[r²SCAN] Li3Ni2Zn8 [I-43m], (110) surface (remark: on (110), O next to Li and Ni, H to Ni): r2SCAN activation energy for dissociation of adsorbed H₂O = 0.64 eV, r2SCAN TS energy for H₂O dissociation relative to the gas-phase molecule and clean surface = -0.05 eV
[r²SCAN] Cu15O8 [R-3m]: formation enthalpy = -0.48 eV atom⁻¹
[r²SCAN+rVV10] P28S5 [Pc]: bulk modulus B0 = 28 GPa
[r²SCAN] CaPtO₃ [R3̄], spin-restricted: theoretical density = 7.38 g/cc, E_coh = 4.97 eV atom⁻¹
[r²SCAN] Pt₅Si₄(121) surface [I4/m]: γ_surf = 1.21 J m⁻²
[r²SCAN] Cu₂NiIn [Cmcm]: formation enthalpy = -0.04 eV atom⁻¹
[HSE] wurtzite-stannite Cu₂MgSiSe₄: computed bandgap energy = 2.15 eV
[r²SCAN+rVV10] Ga₅Al₃F₂₂ [P1]: modulus of rigidity = 50 GPa, modulus of elasticity in tension = 108 GPa
[r²SCAN] NaAgAu₂Ti₂O₆ [Cmcm]: bulk modulus B0 = 125 GPa
[r²SCAN+rVV10] Cs₆Pb₅InBr₁₈(210) surface [P1̄]: γ_surf = 0.21 J m⁻²
[r²SCAN] Be₂Si₂SbAs₃(310) surface [C2] (remark: may be polar): γ_surf = 1.04 J m⁻²
[r²SCAN] Gd₈V₇O₂₄ [P1̄]: formation enthalpy = -3.26 eV atom⁻¹
[r²SCAN] Mg₂GaF₇ [P4₂/mnm]: modulus of rigidity = 42 GPa, modulus of elasticity in tension = 107 GPa
[r²SCAN+rVV10] GeAs₂O₇ [Pnn2]: modulus of rigidity = 49 GPa, modulus of elasticity in tension = 123 GPa
[r²SCAN] Zr₃C₂Sb₂ [R3̄m]: formation enthalpy = -0.81 eV atom⁻¹
[RPA, on RPBE's structures] KNiPtGe₂(001) surface [F222], sites: 1 (remark: relaxed again to a b axis 7% longer than its try's): hydrogen adsorption energy in the random phase approximation = 0.28 eV, ΔE_ads of CO at the RPA level = -0.03 eV, atomic hydrogen adsorption energy minus CO adsorption energy within the random-phase approximation (RPA) = 0.31 eV
[r²SCAN] TiSnF6 [Fm-3m]: formation enthalpy = -3.16 eV atom⁻¹
[r²SCAN+U] Ca9Ni8FeO18 [C2/m]: site magnetic moment (max.) = 3.52 μ_B, magnetization = 0.00 T, E(lowest non-FM order) − E(FM) = -1 meV per magnetic atom
[r²SCAN+rVV10] MgZn₃Po₄ [P4̄3m]: net spin moment = 0.00 Bohr magnetons per atom
[r²SCAN] MgSc₈In₂₂TcS₄₈ [P1]: bulk modulus B0 = 84 GPa
[r²SCAN] NaAgGeF₆ [P321]: EST (hole) = 1.45 eV, STH level depth = 3.04 eV
[r²SCAN] MgCd₄O₅(100) surface [I4/m]: γ_surf = 1.02 J m⁻²
[r²SCAN+rVV10] Ba₂CuSi₃(202̄1) surface [P6/mmm]: workfunction = 3.01 eV
[r²SCAN] AlSn₃SbI₈Cl₄ [P3̄]: formation enthalpy = -0.81 eV atom⁻¹
[rev-vdW-DF2] MgSbTe₂I [R3̄m]: average volume per atom = 32.3 A^3/atom
[r²SCAN] W₁₂Ni₂₃ [Pmm2], spin-restricted: theoretical density = 13.66 g/cc, E_coh = 5.76 eV atom⁻¹, density of states at the Fermi level = 0.557 per eV per atom
[a search for hops corrected in HSE06 (with a learned potential, which alone relaxed some or all structures)] MgZn₃O₄ [P4̄3m], ion: Cu, by: interstitial, directions: 1: HSE06 diffusion barrier for interstitial copper along the most favourable path = 1.08 eV
[r²SCAN] GaAl3O6 [C2/m]: bulk modulus B0 = 199 GPa
[r²SCAN] Ta6NiRh [Pm-3], (211) surface, no spin: workfunction = 4.04 eV
[r²SCAN] PdSc₄Ge₃O₁₄ [R3̄m]: formation enthalpy = -2.59 eV atom⁻¹
[r²SCAN+rVV10] TlAs [F4̄3m]: net spin moment = 0.00 Bohr magnetons per atom
[r²SCAN] MgNi₂O₃(103) surface [Immm]: γ_surf = 1.12 J m⁻²